Calculated properties

## Au substituting for Zr in amorphous ZrB₂, site average
RPBE on r2SCAN geometries results
remark: not checked against measurements; a learned potential made the glass; some hops differ from the host atom's; sites were chosen for an easy hop of the host's atom
binding energy to a neighbouring Zr vacancy (positive if they attract): 0.49 eV

## Si on Zr's site in amorphous ZrB2, mean over sites
RPBE on r2SCAN geometries results
remark: not checked against measurements; a learned potential made the glass; some hops differ from the host atom's; sites were chosen for an easy hop of the host's atom
binding energy to a neighbouring Zr vacancy (positive if they attract): 0.23 eV

## P on Zr's site in amorphous ZrB2, mean over sites
PBEsol on r2SCAN geometries results
remark: not checked against measurements; a learned potential made the glass; some hops differ from the host atom's; sites were chosen for an easy hop of the host's atom
binding energy to a neighbouring Zr vacancy (positive if they attract): 0.36 eV
activation energy of the vacancy hop relative to Zr's own (barrier difference less binding): -1.14 eV

## Mg substituting for Zr in amorphous ZrB₂, site average
RPBE on r2SCAN geometries results
remark: not checked against measurements; a learned potential made the glass; sites were chosen for an easy hop of the host's atom
binding energy to a neighbouring Zr vacancy (positive if they attract): 0.18 eV
barrier to hop into a neighbouring Zr vacancy: 0.41 eV
activation energy of the vacancy hop relative to Zr's own (barrier difference less binding): -1.09 eV